According to r²SCAN+rVV10, Na2Pu2S6U (C2/m, No. 12) has a μ_U of 1.94 μB and a μ_Pu of 4.71 μB. At the r2SCAN level, V4GaAsN2 (P-6m2) shows a μ_Ga of -0.03 μB and a μ_As of 0.08 μB. According to r2SCAN, Pa2CHTe2 (Ibam, No. 72) has a μ_Pa of 0.36 μB, a μ_C of -0.05 μB and a μ_Te of -0.03 μB. According to r²SCAN+U, Br6NaNpRb2 (P21/c, No. 14) has a μ_Np of 3.77 μB.